{"compound": "Nd2CuO4", "space_group": "Fmmm", "method": "GGA-PBEsol", "formation enthalpy [eV/atom]": -2.52}
{"compound": "VSeTe", "space_group": "P-6m2", "system": "P-6m2 order with 5% unlike pairs", "method": "PET-OMat-S (machine-learned potential)", "remark": "doubtful: it includes the strain energy of another functional's geometry", "formation enthalpy [eV/atom]": -0.47}
{"compound": "ordered Hf0.5Zr0.5O2", "space_group": "Cmmm, no. 65", "method": "BLYP", "formation enthalpy [eV/atom]": -3.67}
{"compound": "palladium diphosphide", "space_group": "C2/c, no. 15", "method": "SevenNet-l3i5 (machine-learned potential)", "formation enthalpy [eV/atom]": -0.45}
{"compound": "LiAgO", "space_group": "F-43m", "method": "MACE-MPA-0 (machine-learned potential)", "formation enthalpy [eV/atom]": -0.74}
{"compound": "ordered W0.75Mo0.25Se1.5Te0.5", "space_group": "Pmm2, no. 25", "method": "LDA", "remark": "doubtful: it includes the strain energy of another functional's geometry", "formation enthalpy [eV/atom]": -0.50}
{"compound": "indium gallium aluminum nitride (InGa3Al2N6)", "space_group": "Cm, no. 8", "method": "LDA", "remark": "doubtful: it includes the strain energy of another functional's geometry", "formation enthalpy [eV/atom]": -0.91}
{"compound": "ordered Ta1.5Nb0.5S5", "space_group": "P4mm, no. 99", "method": "GGA-PBE", "formation enthalpy [eV/atom]": -0.54}
{"compound": "gallium lutetium oxide (GaLu3O6)", "space_group": "R3, no. 146", "method": "LAK", "remark": "doubtful: it includes the strain energy of another functional's geometry", "formation enthalpy [eV/atom]": -3.39}
{"compound": "B1 Ga1 N4 Sc2", "space_group": "Pm, no. 6", "method": "PET-OMat-S (machine-learned potential)", "formation enthalpy [eV/atom]": -1.05}
{"compound": "ordered Ta0.5Nb0.5Bi", "space_group": "Imm2, no. 44", "method": "PET-OMat-S (machine-learned potential)", "formation enthalpy [eV/atom]": 0.50}
{"compound": "Cd4 Hg3 Se1 Te6", "space_group": "R3m, no. 160", "method": "GGA-PBE", "formation enthalpy [eV/atom]": -0.33}
{"compound": "LuPrSn6 intermetallic", "space_group": "P4/mmm, no. 123", "method": "GGA-PBE", "formation enthalpy [eV/atom]": -0.47}
{"compound": "cobalt bismuth telluride (Co3Bi2Te2)", "space_group": "C2/m, no. 12", "method": "MACE-MPA-0 (machine-learned potential)", "formation enthalpy [eV/atom]": -0.03}
{"compound": "barium hafnium titanium oxide (Ba3HfTi2O9)", "space_group": "P4mm, no. 99", "method": "GGA-PBE", "formation enthalpy [eV/atom]": -3.17}
{"compound": "B2 C1 Li2 Y1", "space_group": "I4/mmm, no. 139", "method": "AM05", "formation enthalpy [eV/atom]": -0.13}
{"compound": "barium hafnium lead oxide (Ba2HfPbO6)", "space_group": "P4/mmm, no. 123", "method": "r²SCAN", "remark": "doubtful: it includes the strain energy of another functional's geometry", "formation enthalpy [eV/atom]": -2.83}
{"compound": "terbium chromium carbide (Tb3Cr11C4)", "space_group": "Cmmm, no. 65", "method": "GGA-PBE", "formation enthalpy [eV/atom]": 0.10}
{"compound": "ordered Sc0.625In0.375N", "space_group": "Pmm2, no. 25", "method": "GGA-PBE", "formation enthalpy [eV/atom]": -1.04}
{"compound": "Ti2Nb3CN4", "space_group": "Immm", "method": "GGA-PBEsol", "formation enthalpy [eV/atom]": -1.35}
{"compound": "zirconium vanadium silicide (ZrVSi2)", "space_group": "Pmmm, no. 47", "method": "GGA-PBEsol", "formation enthalpy [eV/atom]": -0.42}
{"compound": "As1 Cl1 Mn2", "space_group": "P3m1, no. 156", "method": "AM05", "remark": "not the ground state; doubtful: it includes the strain energy of another functional's geometry", "formation enthalpy [eV/atom]": 0.17}
{"compound": "TaRuRhAl intermetallic", "space_group": "P4mm, no. 99", "method": "PET-OMat-S (machine-learned potential)", "formation enthalpy [eV/atom]": -0.67}
{"compound": "ordered Sc0.25Ga0.25Al0.5N", "space_group": "Pm, no. 6", "method": "GGA-PBEsol", "formation enthalpy [eV/atom]": -1.30}
{"compound": "magnesium bismuth hydride (Mg3BiH3)", "space_group": "Pm-3m, no. 221", "method": "GGA-PBEsol", "formation enthalpy [eV/atom]": 0.33}
{"compound": "Ge3 O9 Sn1 Ti2", "space_group": "P4/mmm, no. 123", "method": "GGA-PBE", "formation enthalpy [eV/atom]": -1.63}
{"compound": "ZnSiSe3", "space_group": "Cm", "method": "rVV10", "formation enthalpy [eV/atom]": -0.34}
{"compound": "ordered Si0.5Sn0.5", "space_group": "Fm-3m, no. 225", "method": "r²SCAN+rVV10", "remark": "doubtful: it includes the strain energy of another functional's geometry", "formation enthalpy [eV/atom]": 0.40}
{"compound": "ordered Cd0.5Zn0.5SnO3", "space_group": "R3, no. 146", "method": "GGA-PBE", "formation enthalpy [eV/atom]": -1.45}
{"compound": "6H-germanium carbide", "space_group": "P63mc, no. 186", "system": "initial structure: P63mc", "method": "PBEsol+D3(BJ)", "formation enthalpy [eV/atom]": 0.34}
{"compound": "ordered MoS0.5SeTe0.5", "space_group": "P3m1, no. 156", "system": "P3m1-ordered, unlike-pair fraction 4%", "method": "SCAN", "remark": "doubtful: it includes the strain energy of another functional's geometry", "formation enthalpy [eV/atom]": -0.63}
{"compound": "SrCu2Al2O6", "space_group": "I4/mcm", "method": "PBEsol+D3(BJ)", "remark": "doubtful: it includes the strain energy of another functional's geometry", "formation enthalpy [eV/atom]": -1.75}